Simulation summary

optPBE-vdW predicts that BaLaNb2O6 in P4/mmm has a cell volume per atom of 13.8 A^3/atom.
BEEF-vdW predicts that Ga3AsSe3Te3 in R3m has a cell volume per atom of 26.4 A^3/atom.